{"compound": "amorphous indium-zinc oxide (1:2 In:Zn)", "system": "O atom (neighbours Zn at 1.94 Å (which has 4 O), Zn at 1.94 Å (3 O), In at 2.28 Å (5 O), In at 2.35 Å (6 O); 2.55 Å from the defect) at an O vacancy (charge +1; the missing O was bonded to 4 Zn; nearest metals Zn at 1.9 Å, Zn at 1.9 Å, Zn at 2.0 Å, Zn at 2.4 Å and Zn at 3.4 Å)", "method": "DFT-r2SCAN", "remark": "a learned potential made the glass; it may ionize in a larger cell; this form is never the stable one in HSE06", "site-projected s spin magnetisation (PAW sphere) [electrons]": 0.005, "p contribution to the atom's net spin in its projector augmented-wave (PAW) sphere [electrons]": 0.045}
{"compound": "amorphous InGaZnO4 of low density (5.24 g/cm³)", "system": "Zn atom (neighbours O at 1.85, 1.90 and 2.06 Å; nearest metal Ga at 2.97 Å; 6.06 Å from the defect) at an O vacancy (charge +1; the missing O was bonded to 2 In and 1 Ga; nearest metals In at 2.4 Å, In at 2.5 Å, Ga at 3.1 Å, Ga at 3.1 Å and In at 3.5 Å)", "method": "HSE06 on r2SCAN geometries", "remark": "a learned potential made the glass; this form is never the stable one in HSE06", "site-projected s spin magnetisation (PAW sphere) [electrons]": 0.020, "p contribution to the atom's net spin in its projector augmented-wave (PAW) sphere [electrons]": 0.029, "d-projected spin population within the atomic PAW sphere [electrons]": 0.014}
{"compound": "amorphous mixed oxide of indium, gallium and zinc in the atomic proportions 1:3:6", "system": "In atom (neighbours O at 2.04, 2.09, 2.11, 2.28 and 2.45 Å; nearest metal Ga at 2.90 Å; 3.59 Å from the defect) at an O vacancy (charge +1; the missing O was bonded to 1 In, 1 Ga and 1 Zn; nearest metals Ga at 2.1 Å, In at 2.1 Å, Zn at 2.5 Å, Zn at 3.2 Å and Ga at 3.4 Å)", "method": "DFT-r2SCAN", "remark": "a learned potential made the glass; this form is never the stable one in HSE06", "site-projected s spin magnetisation (PAW sphere) [electrons]": 0.002, "p contribution to the atom's net spin in its projector augmented-wave (PAW) sphere [electrons]": 0.000, "d-projected spin population within the atomic PAW sphere [electrons]": 0.000}
{"compound": "amorphous mixed oxide of indium, gallium and zinc in the atomic proportions 1:1:2", "system": "In atom (neighbours O at 2.09, 2.11, 2.17, 2.20 and 2.23 Å; nearest metal In at 3.06 Å; 4.45 Å from the defect) at an O vacancy (charge +1; the missing O was bonded to 2 In and 2 Zn; nearest metals Zn at 2.0 Å, In at 2.1 Å, In at 2.3 Å, Zn at 2.5 Å and In at 3.2 Å)", "method": "HSE06 on r2SCAN geometries", "remark": "a learned potential made the glass; this form is never the stable one in HSE06", "site-projected s spin magnetisation (PAW sphere) [electrons]": 0.005, "p contribution to the atom's net spin in its projector augmented-wave (PAW) sphere [electrons]": 0.002, "d-projected spin population within the atomic PAW sphere [electrons]": 0.000}
{"compound": "amorphous Ga-Zn oxide (Ga:Zn = 2:1)", "system": "H atom (neighbours Ga at 1.63 Å (which has 3 O), Ga at 1.84 Å (3 O); nearest O at 2.65 and 2.76 Å) at an O vacancy holding one H (charge 0; as H on metal; the missing O was bonded to 3 Ga; nearest metals Ga at 1.6 Å, Ga at 1.9 Å, Ga at 2.1 Å, Ga at 3.6 Å and Ga at 3.6 Å)", "method": "DFT-r2SCAN", "remark": "a learned potential made the glass; this form is never the stable one in HSE06", "site-projected s spin magnetisation (PAW sphere) [electrons]": 0.031}
{"compound": "amorphous Ga-Zn oxide (Ga:Zn = 5:1)", "system": "O atom (neighbours Ga at 1.80 Å (which has 4 O), Ga at 1.83 Å (3 O); 2.72 Å from the defect) at an O vacancy holding one H (charge 0; as H on metal; the missing O was bonded to 3 Ga; nearest metals Ga at 1.7 Å, Ga at 1.9 Å, Ga at 2.1 Å, Ga at 3.4 Å and Ga at 3.5 Å)", "method": "DFT-r2SCAN", "remark": "a learned potential made the glass; it may ionize in a larger cell; this form is never the stable one in HSE06", "site-projected s spin magnetisation (PAW sphere) [electrons]": 0.014, "p contribution to the atom's net spin in its projector augmented-wave (PAW) sphere [electrons]": 0.074}
{"compound": "amorphous In-Ga-Zn oxide (In:Ga:Zn = 1:2:1)", "system": "O atom (neighbours Ga at 1.89 Å (which has 5 O), Ga at 1.98 Å (5 O), In at 2.16 Å (5 O); 2.41 Å from the defect) at interstitial H (charge 0; as H on metal; nearest metals Ga at 1.7 Å, Ga at 2.7 Å, In at 2.9 Å, Ga at 3.0 Å and Ga at 3.1 Å)", "method": "HSE06 on r2SCAN geometries", "remark": "a learned potential made the glass; this form is never the stable one in HSE06", "site-projected s spin magnetisation (PAW sphere) [electrons]": 0.003, "p contribution to the atom's net spin in its projector augmented-wave (PAW) sphere [electrons]": 0.063}